DFT results

DLPNO-CCSD(T)/CBS//B3LYP-D4 plus ωB97M-V/SMD solvation predicts that the wet chemical oxidation of the Ge-Si bond in SiGe (cluster model Ge(SiH₃)(OH)₂-SiH₃) by HO₂⁻ in water (1 further explicit water, etchant at 1 mol/L, multistep oxidation) (remark: this method missed its lab check; no saddle was found, so a constrained structure stands in for it; with so few waters the separated reactants lie too high, so the etchant seems too reactive) has a Gibbs energy of the second transition state relative to the separated reactants (Ge-Si breaks, 25 °C) of -9.9 kJ/mol.
ωB97X-D3(BJ) predicts that the transition state for the gas-phase ligand-exchange reaction IrF₆ + SiCl₄ → IrClF₅ + SiCl₃F (quartet path, step 2 of 2) has a magnitude of the imaginary frequency of 96 cm-1, a F-Cl distance (additional bond between the two reactants) of 2.45 Å, a F-Cl Mayer bond order (additional bond between the two reactants) of 0.12, a total Hirshfeld charge on the first reactant's atoms of -0.24 e and a net spin population on the first reactant's atoms of 2.10.
PBE0-D3(BJ)//ωB97X-D3(BJ) gives gaseous Ti(NEtMe) (name: (ethylmethylamido)titanium) (remark: the doublet is spin-contaminated, so the true gap may differ much; a ground state's spin is unsure) an electronic energy of the doublet relative to the quartet of 0.37 eV.
transition-state theory on HSE06-D3(BJ)//r2SCAN+rVV10 predicts that the reaction [C2H3O2]* + HfCl4 → Cl* + [C2H3O2]HfCl3* at a full inhibitor layer of acetic acid (bound by AcOH + OH* → C2H3O2* + H2O; 4.1 per nm²), less one molecule per cell, on non-crystalline TiO₂ with 4.1 surface OH groups per square nanometer (1.46 nm² cell, gas at 10 Pa) (remark: not checked against measurements; one patch of a glass that a learned potential made; with estimated vibrations) has a log10 of the rate constant of the reaction from the adsorbed state in s⁻¹ (250 °C) of 3.8.
r2SCAN with HSE06 band edges + a hydrogenic model with r2SCAN's band mass predicts that the point defect Kᵢ in ordered inverse spinel Zn₂SnO₄ (space group P4₁22, tetragonal) (in the growth that favours it most, with chemical potentials relative to the elements of -1.5 eV for K) (remark: a lower state may be missing; not checked against measurements) has a formation energy with Fermi level at valence band top (charge 0) of 4.04 eV.
r2SCAN+rVV10 gives the point defect Wᵢ in rhombohedral Sb₂Te₃ (remark: the spin is unsure; a lower state may be missing) a unpaired electrons (charge +2) of 2 and a local moment on the W atom (charge +2, in its PAW sphere) of 1.33 μB.
binary-encounter-Bethe (BEB) theory on Hartree-Fock orbitals with an ωB97M-V threshold gives gaseous CF3NO (name: trifluoronitrosomethane) (remark: not checked against measurements) a total electron-impact ionization cross section at 12 eV of 0.0660 Å², a total electron-impact ionization cross section at 15 eV of 0.263 Å², a total electron-impact ionization cross section at 20 eV of 0.676 Å², a total electron-impact ionization cross section at 30 eV of 2.49 Å², a total electron-impact ionization cross section at 50 eV of 4.91 Å² and a total electron-impact ionization cross section at 70 eV of 6.04 Å².
DFT-r2SCAN predicts that the neutral point defect V_Nb in N1 Nb2 (space group P-31m, trigonal) (removed Nb referred to the pure element) (remark: not checked against measurements) has a defect formation energy of 2.91 eV.